{"formula": "Y2InCu3O6", "sg": "C2/m", "xc": "DFT-PBEsol", "average distance from Y to its 6 nearest neighbors [Å]": 2.267, "average distance from In to its 6 nearest neighbors [Å]": 2.200}